{"formula": "H2* + F* → HF* + H* on Mo5Si3 (110), Si-terminated surface", "xc": "rev-vdW-DF2", "remark": "DFT didn't follow the whole path", "transition-state H–H bond length for the bond being broken [Å]": 0.77, "length of the forming H-F bond in the transition state [Å]": 1.89, "magnitude of the imaginary vibrational wavenumber at the saddle point, slab kept rigid [cm⁻¹]": 365, "Bader charge on the adsorbate in the transition state (net) [e]": -0.69, "ZPVE correction to the forward barrier height [eV]": 0.05}